Computed values

crystal  space group  system  method  remark  result
a-In–Ga–Zn–O with cation ratio In:Ga:Zn = 1:1:2  -  In atom (neighbours O at 2.10, 2.19, 2.21 and 2.24 Å; nearest metal Zn at 3.06 Å; 2.08 Å from the defect) with the most spin in its sphere at an O vacancy (charge +1; the missing O was bonded to 2 In and 1 Ga; nearest metals In at 2.1 Å, Ga at 2.5 Å, In at 2.6 Å, Zn at 3.1 Å and In at 4.0 Å)  DFT (r2SCAN)  not checked against measurements; a learned potential made the glass; this method's Ga and In couplings were 30 to 70% too small in two measured radicals; the isotropic part lacks core polarization; this form is never the stable one in HSE06  isotropic ¹¹⁵In hyperfine coupling 4756 MHz; principal ¹¹⁵In hyperfine value (smallest in size) 4678 MHz; principal ¹¹⁵In hyperfine value (middle in size) 4688 MHz; principal ¹¹⁵In hyperfine value (largest in size) 4903 MHz
ZnInGaO4  R3m  Er on Zn's site, ordered model, charge +1  PBEsol (partly with r²SCAN force constants) + T-matrix  not checked against measurements; the defect's scattering is probably a little low; a weak resonance can come from the cell's size; the real, disordered material conducts heat much less well  resonant phonon-scattering frequency 2.1 THz
Ta_Li point defect in R3c LiNbO3, located at the 180° domain wall with wall plane (11-20)  -  for the Y wall, with a charge-+4 defect at (0.25, 0.25, 0.25) in rhombohedral coordinates of the non-polar parent and a wall defect density of 1 per 82 Å²  r²SCAN on r²SCAN+rVV10 geometries  not checked against measurements; uncorrected for its images' field, which can attract the wall  size of its energy difference between the two domains 0.000 eV
CH3NHC* dissociation to CH3NC* + H* at the (0001) surface of ruthenium  -  -  rev-vdW-DF2  this method missed its lab check  activation barrier from the adsorbed reactant 1.15 eV
gaseous GeH3(iBu)⁺  -  doublet, cation of: isobutylgermane  ωB97X-D3(BJ)  -  Hirshfeld charge on the Ge atom 0.49 e; Hirshfeld charge on each lone H on the central Ge 0.00 e; Hirshfeld charge on the isobutyl ligand 0.50 e; Hirshfeld spin population on the Ge atom 0.26; Hirshfeld spin population on each lone H on the central Ge 0.02; Hirshfeld spin population on the isobutyl ligand 0.68
the aqueous cleavage of the Si-O bond of SiF3-OSO2OH (a cluster model of SiO2 in sulfuric acid) by HF2⁻  -  3 further explicit waters, etchant at 1 mol/L, an alternative to the lowest path found, associative path  ωB97M-V/C-PCM//B3LYP-D4  this method missed its lab check; rough, as a constrained structure stands in for a saddle  Gibbs energy barrier at 25 °C (largest rise from the reactants or any minimum reached first) 27.4 kJ/mol
alpha-Al2O3  R-3c  (C_Al–H_i) defect complex, charge +2, C1 symmetry, local vibrational mode: the 5th highest of 6, a bend or wag of H across its bond to O  DFT (r2SCAN)  may depend on the cell's size and k-points  isotope shift of the harmonic wavenumber (¹⁸O in place of ¹⁶O at an O 1.01 Å from the defect's H) -3.5 cm-1
aqueous conversion of [Hf(C6H4O2)(OH)3(H2O)]⁻ (distorted octahedral, singlet, ligand bound by 2 phenolic O) to [Hf(C6H4O2)(OH)3]⁻ (trigonal bipyramidal, singlet, ligand bound by 2 phenolic O)  -  balanced by liquid water; ligand, in any protonation state: catecholate  r²SCAN-D4/SMD//B3LYP-D4 with no outer waters  not checked against measurements  standard Gibbs energy change at 25 °C 12.9 kJ/mol
gas-phase dissociative ionization e⁻ + SiCl2(py) → SiCl(py)⁺ + Cl + 2 e⁻  -  py: pyridine  r²SCAN-D4//ωB97X-D3(BJ)  not checked against measurements  thermochemical threshold energy at 0 K 10.08 eV
gas-phase dissociation Si(iBu)F2 → Si(iBu)F + F  -  -  CCSD(T)//ωB97X-D3(BJ)  not checked against measurements  bond dissociation energy at 0 K 5.16 eV
gaseous HfF2(NMe2)2  -  name: bis(dimethylamido)difluorohafnium  binary-encounter-Bethe (BEB) theory on Hartree-Fock orbitals with an ωB97M-V threshold  not checked against measurements; Hartree-Fock's electronic state may differ from DFT's  peak total electron-impact ionization cross section 20.0 Å²; electron energy at the peak of the ionization cross section 86 eV
Si(100)-(2×1), with one NH2 and one H on each dimer, and every NH2 on the same side of the row  -  reaction N-H* + Si2Cl6 → N-Si(SiCl3)Cl2* + HCl (first ligand exchange; SiCl3 = trichlorosilyl), 1.18 nm² cell  transition-state theory on HSE06-D3(BJ)//r²SCAN+rVV10  r2SCAN+rVV10 missed its lab check on barriers; the products lie above the transition state  log10 of the rate of crossing the barrier in s⁻¹ (from the gas at 1 Torr, per free site, 200 °C) 4.2; log10 of the rate of crossing the barrier in s⁻¹ (from the gas at 1 Torr, per free site, 300 °C) 3.1; log10 of the rate of crossing the barrier in s⁻¹ (from the gas at 1 Torr, per free site, 400 °C) 2.4; log10 of the rate constant of crossing the barrier in s⁻¹ (from the adsorbed state, 100 °C) 10.3; log10 of the rate constant of crossing the barrier in s⁻¹ (from the adsorbed state, 200 °C) 10.8; log10 of the rate constant of crossing the barrier in s⁻¹ (from the adsorbed state, 300 °C) 11.1
antipolar orthorhombic (Pbca) HfO2 with Sc on 3.12% of the cation sites and Ta on 3.12% of the cation sites  -  stress-free, one quasi-random Hf30ScTaO64 cell  DFT (r2SCAN)  not checked against measurements  energy relative to the polar Pca21 phase -15.7 meV per formula unit
the reaction CH3CH2CH2* → CH3CH2CH* + H* on Sc/Si-terminated ScSi(010) (axes c < a < b)  -  -  rev-vdW-DF2  not checked against measurements; the program warned about an electronic state  reaction energy (each species adsorbed separately) 0.79 eV
HfC  Fm-3m  bound H–vacancy pair, with the vacancy on the Hf site,, H with 5 Hf in its coordination shell, host C pushed out of the lattice sites, energy to create the vacancy included, H supplied by H2 gas, Hf removed to a pure Hf reservoir  RPBE on rescaled r²SCAN geometries  not checked against measurements  solution energy (without zero-point energy) 7.28 eV; solution energy (with zero-point energy from r2SCAN) 7.30 eV
zinc-blende-type Al0.75Sc0.25N alloyed with Ga at a cation fraction of 50%  -  unstressed, disorder represented by a single Ga24Sc12Al12N48 quasirandom cell  DFT (r2SCAN)  not checked against measurements  energy relative to the wurtzite phase 66.1 meV per formula unit
H-covered AlN(0001)-(2×2) surface with N adatoms  -  reaction Mg(C5H5)2(g) + H* → MgC5H5* + C5H6(g) (exchange with a surface group; the molecule's C atom bonds to the surface group's H atom, and the rest of the molecule stays on the surface) at a surface N adatom, 1.00 nm² supercell  RPBE//r²SCAN+rVV10  not checked against measurements  reaction energy (from the separated reactants to the separated products) 0.60 eV; reaction energy (from the separated reactants to the adsorbed products, before desorption) 1.12 eV; desorption energy of the gaseous product -0.51 eV
hydrogen-occupied oxygen vacancy (one H) in a-In-Ga-Zn-O, metal atomic ratio In:Ga:Zn = 4:1:1  -  averaged across sites  DD-PBE0  a learned potential made the glass; not checked against measurements; in r2SCAN it would probably ionise first at some sites  lowest single-hop barrier (charge +1, from H on metal to a hydroxyl) 1.24 eV; lowest single-hop barrier (charge +1, H moves among the metals) 1.60 eV
first transition state in the aqueous cleavage of the Si-Si bond of SiH(SiH3)(OH)-SiH3 (a cluster model of silicon) by HF2⁻  -  3 further explicit waters, etchant at 1 mol/L, associative path; at this point: Si-F forms and 2 H transfers  B3LYP-D4/C-PCM  -  Si-Si distance (bond to the leaving group) 2.391 Å; magnitude of the imaginary frequency 136 cm-1; Si-F distance (forming bond) 2.170 Å; angle between the forming bond and the bond to the leaving group 179 degrees
gaseous ZrCp  -  name: (cyclopentadienyl)zirconium  CCSD(T)//ωB97X-D3(BJ)  not checked against measurements  anion vertical detachment energy 0.87 eV
bare Ge(001)-2×1 surface  -  reaction Si2H6(g) → Si2H5* + H* (dissociative adsorption; Si2H5 goes to the Ge atom and H to the Si atom) at the two atoms of one dimer (bare Ge and bare Si), 2.56 nm² supercell  HSE06-D3(BJ)//r²SCAN+rVV10  not checked against measurements  adsorption energy before reaction (negative if bound) -0.77 eV; reaction energy (from the separated reactants to the product) -2.28 eV
CH2CH2CH2CHCH ring adsorbed on Mo(110)  -  -  RPBE//rev-vdW-DF2  the same calculation in rev-vdW-DF2 missed its lab check  adsorption energy (negative if bound) -0.56 eV; formation energy (against CH4(g) and H2(g)) 4.81 eV
reaction AlH(Cp)* → AlH* + (Cp)* on Al/Sc-terminated Al3Sc(111)  -  -  harmonic transition-state theory on RPBE//rev-vdW-DF2  -  log10 of the forward rate constant in s⁻¹ (200 °C) 5.2; log10 of the forward rate constant in s⁻¹ (300 °C) 6.6; log10 of the forward rate constant in s⁻¹ (400 °C) 7.5; log10 of the backward rate constant in s⁻¹ (300 °C, per site at unit coverages) 5.9
uncovered Cu(111) compared with a SiOCH surrogate, methylated amorphous SiO2 carrying 2.8 Si-bound CH3 and 1.4 OH per nm²  -  initial uptake of bis(ethylcyclopentadienyl)ruthenium after the inhibitor benzotriazole (100 Pa; a layer with a one-molecule gap in each cell wherever it stays), partial pressure of the precursor: 10 Pa  transition-state theory on r²SCAN+rVV10 (no better than guessing on published processes)  this method missed its lab check on sticking probabilities; first steps on ideal surfaces, not a film's selectivity; one patch of a glass that a learned potential made; the slab may have a lower form; this approach missed its lab check on selectivity; uptake on Cu(111) may be too high; uptake on SiOCH may be too high  log10 of the uptake rate on Cu(111) over that on SiOCH (250 °C) -4.0; log10 of the uptake rate on Cu(111) over that on SiOCH (350 °C) -4.1
Er-substituted wurtzite AlN (33.3% cation-site substitution)  -  unstressed, disorder represented by a single Al32Er16N48 quasirandom cell  hybrid DFT (HSE06)  not checked against measurements  lattice constant a 3.340 Å; lattice constant c 5.157 Å
Ni(CO)4* → Ni(CO)3* + CO* on Ni/Si-terminated NiSi(111) with 2.6 Si/nm² preadsorbed  -  supercell area of 1.16 nm²  optB88-vdW//rev-vdW-DF2  the same calculation in rev-vdW-DF2 missed its lab check on clean surfaces' barriers; only an estimate, as no saddle converged; it binds differently on the clean surface; the clean surface's value is doubtful  energy of the transition state less that on the clean surface, both relative to the gas 1.06 eV
amorphous In-Ga-Zn oxide (In:Ga:Zn = 2:1:1)  -  O atom (bonded to 1 In, 1 Ga and 1 Zn; 2.22 Å from the defect) at an O vacancy (charge +2; the missing O was bonded to 3 In and 1 Zn; nearest metals In at 2.1 Å, In at 2.4 Å, Zn at 2.5 Å, In at 2.8 Å and Zn at 3.1 Å)  LAK on r²SCAN geometries  such values missed their lab check; a learned potential made the glass; includes a lasting rearrangement of the glass  quadrupole coupling C_Q of ¹⁷O 4.65 MHz
zinc-blende CdS  -  Mo_i defect, using elemental reference phases for the atomic chemical potentials  rev-vdW-DF2 with HSE06 band edges  a lower state may be missing; an unsure finite-size correction; not checked against measurements  formation energy with Fermi level in mid gap 3.23 eV; most stable charge with Fermi level in mid gap 3 e
gas-phase negative ion formation via e⁻ + OsO2F2 → OsO2F + F⁻  -  -  r²SCAN-D4//ωB97X-D3(BJ)  not checked against measurements  thermochemical threshold energy at 0 K 0.28 eV
Be-substituted wurtzite Zn0.67Mg0.33O (16.7% cation-site substitution)  -  unstressed, disorder represented by a single Zn24Mg16Be8O48 quasirandom cell  HSE06 on r²SCAN+rVV10 geometries  this method missed its lab check  calculated band gap (counting any defect levels) 3.9 eV
W(110) slab, initially bare, with F surface coverage of 21.2 atoms per square nanometre  -  reaction F(g) → F(surface), 0.85 nm² supercell  rev-vdW-DF2//r²SCAN+rVV10  r2SCAN+rVV10 missed its lab check; a rebuilt layer, which a real surface needn't reach  mean reaction energy (from zero up to this coverage) -4.81 eV
gas-phase dissociative electron attachment e⁻ + YH(OMe)2 → YH(OMe) + OCH3⁻  -  -  CCSD(T)//ωB97X-D3(BJ)  not checked against measurements  thermochemical threshold energy at 0 K 3.50 eV